DFT results

| Compound | Case | Theory | Remark | Result |
|---|---|---|---|---|
| low-density amorphous InGaZnO4 (4.75 g/cm³) | Ga atom (bonded to 4 O at 1.82 to 1.94 Å), defect-free, quenched sample 4 | LAK on r2SCAN geometries | such values missed their lab check; a learned potential made the glass; the sign means little, as η is near 1 | gallium-71 quadrupolar coupling C_Q -20.9 MHz |
| In-Ga-O in the amorphous phase (In:Ga at. ratio 3:1) | Ga atom (with a share of the trapped electrons; neighbours O at 1.94 and 1.94 Å; H at 1.76 Å; nearest metal In at 2.77 Å; 1.76 Å from the defect) at an O vacancy holding one H (charge -1; as H on metal; the missing O was bonded to 3 In and 1 Ga; nearest metals In at 2.1 Å, Ga at 2.2 Å, In at 2.5 Å, In at 2.7 Å and In at 3.7 Å) | DFT-r2SCAN | such values missed their lab check; a learned potential made the glass; it may ionize in a larger cell; metals trap two of the electrons, and in HSE06 such forms are almost never as stable as charge +1 | gallium-71 quadrupolar coupling C_Q -14.0 MHz; quadrupolar asymmetry 0.19 |
| Ga-Zn-O in the amorphous phase (Ga:Zn at. ratio 2:1) | Ga atom (bonded to 4 O at 1.81 to 1.90 Å) (the lower in coupling of 2 such), defect-free, quenched sample 1 | LAK on r2SCAN geometries | such values missed their lab check; a learned potential made the glass | gallium-71 quadrupolar coupling C_Q 14.9 MHz |
| amorphous In-Ga-Zn oxide (In:Ga:Zn = 4:1:1) | Ga atom (bonded to 4 O; 2.69 Å from the defect) at an O vacancy holding one H (charge +1; as H on metal; the missing O was bonded to 1 In and 2 Ga; nearest metals Ga at 1.8 Å, In at 2.3 Å, Ga at 2.7 Å, In at 3.6 Å and In at 3.6 Å) | HSE06 on r2SCAN geometries | such values missed their lab check; a learned potential made the glass | gallium-71 quadrupolar coupling C_Q 31.3 MHz |
| amorphous indium gallium zinc oxide with an atomic ratio of In:Ga:Zn = 2:1:1 | Ga atom (bonded to 4 O; 3.48 Å from the defect) (the lower in coupling of 2 such) at interstitial H (charge +1; as a hydroxyl; nearest metals Zn at 2.3 Å, Zn at 2.3 Å, In at 2.6 Å, Ga at 2.8 Å and In at 3.0 Å) | DFT-r2SCAN | such values missed their lab check; a learned potential made the glass; the sign means little, as η is near 1 | gallium-71 quadrupolar coupling C_Q -17.7 MHz; quadrupolar asymmetry 0.90 |
| non-crystalline Ga2O3 | Ga atom (bonded to 5 O; 3.67 Å from the defect) at an O vacancy (charge 0; the missing O was bonded to 3 Ga; nearest metals Ga at 1.6 Å, Ga at 1.6 Å, Ga at 1.9 Å, Ga at 3.4 Å and Ga at 3.5 Å) | LAK on r2SCAN geometries | such values missed their lab check; a learned potential made the glass | gallium-71 quadrupolar coupling C_Q -15.2 MHz |
| amorphous In-Ga-Zn oxide (In:Ga:Zn = 5:1:6) | Ga atom (bonded to 5 O; 2.70 Å from the defect) at interstitial H (charge +1; as a hydroxyl; nearest metals Zn at 2.6 Å, Ga at 2.7 Å, Zn at 2.8 Å, Zn at 2.8 Å and In at 2.9 Å) | LAK on r2SCAN geometries | such values missed their lab check; a learned potential made the glass | gallium-71 quadrupolar coupling C_Q 27.6 MHz |
| amorphous indium gallium zinc oxide with an atomic ratio of In:Ga:Zn = 1:3:2 | Ga atom (bonded to 4 O at 1.87 to 1.96 Å), defect-free, quenched sample 2 | DFT-r2SCAN | such values missed their lab check; a learned potential made the glass; the sign means little, as η is near 1 | gallium-71 quadrupolar coupling C_Q -16.2 MHz; quadrupolar asymmetry 0.93 |
| amorphous indium gallium zinc oxide with an atomic ratio of In:Ga:Zn = 1:1:4 | Ga atom (bonded to 4 O; 3.97 Å from the defect) (the higher in coupling of 2 such) at an O vacancy holding one H (charge -1; as H on metal; the missing O was bonded to 4 Zn; nearest metals Zn at 1.5 Å, Zn at 1.7 Å, In at 2.1 Å, Zn at 2.7 Å and Zn at 3.3 Å) | HSE06 on r2SCAN geometries | such values missed their lab check; a learned potential made the glass; it may ionize in a larger cell; metals trap two of the electrons, and in HSE06 such forms are almost never as stable as charge +1 | gallium-71 quadrupolar coupling C_Q 15.9 MHz |
| amorphous In-Ga-Zn oxide (In:Ga:Zn = 2:1:2) | Ga atom (bonded to 4 O; 3.69 Å from the defect) at an O vacancy holding two H (charge 0; as two H on metals; the missing O was bonded to 1 In, 1 Ga and 2 Zn; nearest metals Zn at 2.0 Å, Zn at 2.0 Å, Ga at 2.5 Å, In at 2.8 Å and Zn at 3.1 Å) | HSE06 on r2SCAN geometries | such values missed their lab check; a learned potential made the glass; includes a lasting rearrangement of the glass | gallium-71 quadrupolar coupling C_Q -23.0 MHz |
| amorphous indium gallium zinc oxide with an atomic ratio of In:Ga:Zn = 4:2:3 | Ga atom (bonded to 4 O; 3.66 Å from the defect) at an O vacancy holding two H (charge 0; as two H on metals; the missing O was bonded to 3 In; nearest metals In at 1.9 Å, In at 2.2 Å, In at 2.3 Å, Zn at 2.9 Å and Zn at 3.2 Å) | HSE06 on r2SCAN geometries | such values missed their lab check; a learned potential made the glass | gallium-71 quadrupolar coupling C_Q 17.3 MHz |
| amorphous In-Ga oxide (In:Ga = 1:2) | Ga atom (bonded to 4 O; 3.19 Å from the defect) at interstitial H (charge -1; as H on metal; nearest metals In at 1.8 Å, Ga at 1.9 Å, Ga at 3.2 Å, In at 3.3 Å and Ga at 3.7 Å) | LAK on r2SCAN geometries | such values missed their lab check; a learned potential made the glass; usually not the lowest form at this charge | gallium-71 quadrupolar coupling C_Q 15.5 MHz |
| amorphous indium gallium zinc oxide with an atomic ratio of In:Ga:Zn = 2:3:1 | Ga atom (bonded to 4 O; 3.63 Å from the defect) at an O vacancy holding one H (charge -1; as H on metal; the missing O was bonded to 1 In and 2 Ga; nearest metals Ga at 1.6 Å, Ga at 2.2 Å, In at 2.5 Å, Ga at 2.7 Å and Ga at 3.5 Å) | LAK on r2SCAN geometries | such values missed their lab check; a learned potential made the glass; it may ionize in a larger cell; metals trap two of the electrons, and in HSE06 such forms are almost never as stable as charge +1 | gallium-71 quadrupolar coupling C_Q 22.5 MHz |
| amorphous indium gallium zinc oxide with an atomic ratio of In:Ga:Zn = 1:3:6 | Ga atom (bonded to 4 O; 3.28 Å from the defect) at an O vacancy holding one H (charge -1; as H on metal; the missing O was bonded to 1 Ga and 2 Zn; nearest metals Ga at 1.5 Å, Zn at 1.7 Å, Zn at 1.8 Å, Zn at 2.7 Å and Ga at 3.3 Å) | LAK on r2SCAN geometries | such values missed their lab check; a learned potential made the glass; metals trap two of the electrons, and in HSE06 such forms are almost never as stable as charge +1 | gallium-71 quadrupolar coupling C_Q 26.3 MHz |
| amorphous In-Ga-Zn oxide (In:Ga:Zn = 1:2:1) | Ga atom (bonded to 4 O at 1.83 to 1.86 Å), defect-free, quenched sample 3 | r2SCAN with semicore states | such values missed their lab check; a learned potential made the glass | gallium-71 quadrupolar coupling C_Q 10.4 MHz |
| In-Ga-O in the amorphous phase (In:Ga at. ratio 1:1) | Ga atom (bonded to 5 O; to 4 O without the defect; 3.80 Å from the defect) at an O vacancy holding one H (charge +1; as H on metal; the missing O was bonded to 2 In and 1 Ga; nearest metals In at 1.8 Å, In at 2.0 Å, Ga at 2.8 Å, In at 3.6 Å and Ga at 3.7 Å) | LAK on r2SCAN geometries | such values missed their lab check; a learned potential made the glass; includes a lasting rearrangement of the glass | gallium-71 quadrupolar coupling C_Q 18.1 MHz |